Calculated properties

## Rh (rhodium) (Fm-3m), cleavage fracture on a (111) plane decorated with Zr_Rh substitutional defects, Zr areal density 4.0 nm⁻², i.e. 1 per 4 in-plane primitive cells, uncharged cell, interlayer spacing 2.19 Å at the cut
DFT-r2SCAN results
remark: r2SCAN probably overstates the clean faces' magnetism
cohesive stress at a rigid separation of 0.25 Å: 27.0 GPa
cohesive stress at a rigid separation of 0.45 Å: 32.4 GPa
cohesive stress at a rigid separation of 0.5 Å: 32.6 GPa
cohesive stress at a rigid separation of 0.65 Å: 31.4 GPa
cohesive stress at a rigid separation of 0.9 Å: 26.6 GPa
cohesive stress at a rigid separation of 1.4 Å: 15.8 GPa